{"formula": "Ga₃Ta₅", "sg": "I4/mcm", "xc": "GGA-PBEsol", "volume [Å³ per atom]": 16.5}
{"formula": "Zn₂Ir₄TiHf", "sg": "I4̄m2", "xc": "GGA-PBEsol", "volume [Å³ per atom]": 14.6}
{"formula": "Zn₃HgCdTe₅", "sg": "R3m", "xc": "MACE-MPA-0 (machine-learned potential)", "volume [Å³ per atom]": 32.5}
{"formula": "Cu₆Co", "sg": "Fmmm", "xc": "MACE-MPA-0 (machine-learned potential)", "volume [Å³ per atom]": 11.9}